Simulation summary

We ran DFT-r2SCAN on Al2PbS4 (I422) and found that its theoretical electronic band gap is 2.61 eV.
When Li2SiO3 (Cmc21) is calculated with DFT-HSE06, the static relative permittivity is 6.2. In the lab, Li2SiO3 (Cmc21) shows a static permittivity of 6.7 (1 kHz to 10 MHz).